DFT results

1. MoFe$_{2}$Pt$_{3}$ in #123, ε$_{biax}$ = -2.4% in the (001) plane: PBEsol (remark: doubtful) energy relative to the unstrained cell 21.75 meV/atom
2. RhCo$_{7}$ in #225, biaxially strained by +4.5% in the (001) plane, cell otherwise fixed: PET-OMat-S (machine-learned potential) energy relative to the unstrained cell 53.21 meV/atom, mean in-plane stress, positive in tension 15.30 GPa